DFT results

formula, space group, system, functional, result
Sr₂IrInO₆, "C2/m, no. 12", "point defect V_Sr (q = 0), 30-atom host supercell", vdW-DF2, DOS near EF (about ±0.4 eV) 0.509 states/eV per atom; spin polarisation in the vicinity of the Fermi level -17.46 %; total magnetic moment per cell 4.975 μ_B; maximum local spin moment 1.145 μ_B
Zr₂Mo₃Ir, "P6₃/mmc, no. 194", -, PET-OMAD-S (machine-learned potential), atomic volume 17.3 A^3/atom
LaAuCuGa2, P4/nmm, "(110) surface, 6.5 Å film", HSE06, E_vac − EF 3.75 eV
ScVIr₆, "P4/mmm, no. 123", -, r²SCAN, "DOS near EF (about ±0.4 eV) 0.753 states/eV per atom; energy of mixing ΔE_mix (reference states: VIr₃ and ScIr₃, both in space group Pm-3m) -14.78 meV/atom"